First-principles data

compound	space group	system	functional	remark	result	experiment
ScICl	C2/m	-	a learned potential, harmonic, on a structure that the potential relaxed and DFT didn't	-	lowest Γ-point optical phonon frequency from a machine-learned potential (negative if imaginary) 60 cm^-1; ω<sub>max</sub>(Γ) (MLIP, no LO-TO splitting) 283 cm^-1; lowest vibrational wavenumber among modes that double the unit cell (machine-learned force field, negative when imaginary) 19 cm^-1; MLIP minimum phonon frequency ω<sub>min</sub> (negative if imaginary, otherwise 0) 0 cm^-1; highest phonon frequency from a machine-learned interatomic potential 296 cm^-1; average phonon frequency from a machine-learning interatomic potential 153 cm^-1	-
GdMgPtPb	F-43m	-	r2SCAN+rVV10	-	ρ 11.09 g/cc; cohesive energy (E<sub>coh</sub>) 4.45 eV per atom; DOS at the Fermi level 0.337 per eV per atom	-
AgBiTe2	P-3m1	-	r2SCAN+rVV10	-	ρ 8.06 g/cc; formation energy ΔE<sub>cp</sub> relative to the most competing phases 29 meV per atom; cohesive energy (E<sub>coh</sub>) 2.85 eV per atom	AgBiTe2 (phase not stated): density = 8.14 g/cm³ (X-ray density)
CaCdZn	Imm2	-	r2SCAN	-	heat of formation -0.33 eV per atom	-
AgCo<sub>3</sub>CrSe<sub>5</sub>	P3m1	-	r2SCAN	-	maximum magnetic moment on an individual atom 2.96 μB; magnetisation μ<sub>0M</sub> 0.00 T; energy advantage of parallel spin alignment over the best alternative arrangement -103 meV per magnetic atom	-
MgCoMnF<sub>6</sub>	P4<sub>2</sub>nm	element: Mn	r2SCAN+U+V (U and V by linear response)	-	largest atomic magnetic moment from r²SCAN+U+V 4.26 μB	-
KMnBr<sub>4</sub>	P-1	-	r2SCAN	-	atomic volume 31.4 Å^3/atom	-
TlMnCl<sub>3</sub>	Pnma	-	a study of an altermagnet's splitting in HSE06 (with r2SCAN+U's k-mesh correction)	-	average altermagnetic spin splitting (HSE06) 0.014 eV	-
RaAgO<sub>2</sub>	P4/mmm	-	r2SCAN	-	atomic volume 17.9 Å^3/atom	-
ScTiCu<sub>3</sub>Al	R3m	-	r2SCAN	-	net magnetic moment μ 0.00 Bohr magnetons per atom	-
Li<sub>2</sub>(OH)Cl	Pmma	-	r2SCAN+rVV10	-	heat of formation -1.84 eV per atom	-
Be2(BO3)F·H2O	P1	-	r2SCAN	-	heat of formation -2.42 eV per atom	-
AgPS<sub>3</sub>	C2/m	-	HSEsol	-	computed band gap E<sub>g</sub> 2.31 eV	-
CuSO4	Pnma	-	a study of an altermagnet's splitting in HSE06 (with r2SCAN's k-mesh correction)	from a coarse k-mesh	average altermagnetic spin splitting (HSE06) 0.021 eV	-
K<sub>2</sub>PdF<sub>6</sub>	P-3m1	-	r2SCAN+rVV10	-	shear modulus of elasticity 20 GPa; elastic modulus 50 GPa	-
Pb<sub>3</sub>TiO<sub>5</sub>	P1	-	r2SCAN+rVV10	-	net magnetic moment μ 0.00 Bohr magnetons per atom	-
ThCr2Si2-type BaPd<sub>2</sub>As<sub>2</sub>	I4/mmm	-	BEEF-vdW	-	atomic volume 22.0 Å^3/atom	-
CrTaF<sub>8</sub>	C2/c	-	r2SCAN+U	the magnetic order is undecided	maximum magnetic moment on an individual atom 2.42 μB; magnetisation μ<sub>0M</sub> 0.21 T; energy advantage of parallel spin alignment over the best alternative arrangement 0.0 meV per magnetic atom	-
K<sub>3</sub>Bi<sub>3</sub>O<sub>8</sub>	P-3	-	r2SCAN+D3	-	net magnetic moment μ 0.00 Bohr magnetons per atom	-
NaCaIr	F-43m	-	r2SCAN	-	net magnetic moment μ 0.00 Bohr magnetons per atom	-
PbYVWO<sub>8</sub>	I-4	-	HSE06	-	computed band gap E<sub>g</sub> 3.78 eV	-
SrSiF<sub>6</sub>	Cmc2<sub>1</sub>	-	r2SCAN	-	maximum thickness-shear mode (TSM) coupling k² 3.5 %; maximum e<sub>31</sub>,f 0.30 C/m2; maximum energy harvesting figure of merit e<sub>31</sub>,f²/ε 1.4 GPa	-
Sr2NBr	R-3m	-	HSE06	-	heat of formation -1.35 eV per atom	-
GdNi<sub>2</sub>Al<sub>3</sub>	P6/mmm	-	r2SCAN	-	heat of formation -0.66 eV per atom	-
HeSiO<sub>2</sub>	I-42d	-	PBE0	-	computed lowest direct bandgap 9.58 eV; ρ 2.11 g/cc	-
Rb<sub>2</sub>PdAs<sub>2</sub>	Cmcm	-	HSEsol	-	computed lowest direct bandgap 1.77 eV; ρ 4.72 g/cc; formation energy ΔE<sub>cp</sub> relative to the most competing phases -92 meV per atom	-
Cr<sub>2</sub>CoC	Pnma	-	PBE	-	net magnetic moment μ 0.00 Bohr magnetons per atom	-
MnVO<sub>4</sub>	C2/m	-	r2SCAN+U+rVV10	-	maximum magnetic moment on an individual atom 3.28 μB; magnetisation μ<sub>0M</sub> 0.00 T; energy advantage of parallel spin alignment over the best alternative arrangement -4 meV per magnetic atom	-
Li<sub>2</sub>S	P6<sub>3</sub>/mmc	-	HSE06	-	computed lowest direct bandgap 4.70 eV; ρ 1.83 g/cc; formation energy ΔE<sub>cp</sub> relative to the most competing phases 136 meV per atom	Li2S (Fm-3m): density = 1.66 g/cm³
Ca<sub>5</sub>Ru	I4/m	-	r2SCAN+rVV10	-	atomic volume 35.6 Å^3/atom	-
Tl2MgBr4	Cmmm	-	r2SCAN+rVV10	-	ρ 4.79 g/cc; formation energy ΔE<sub>cp</sub> relative to the most competing phases 77 meV per atom; cohesive energy (E<sub>coh</sub>) 2.99 eV per atom	-
La<sub>2</sub>Cu<sub>2</sub>Sb<sub>3</sub>As	P4mm	-	r2SCAN+rVV10	-	ρ 7.40 g/cc; cohesive energy (E<sub>coh</sub>) 4.41 eV per atom; DOS at the Fermi level 0.229 per eV per atom	-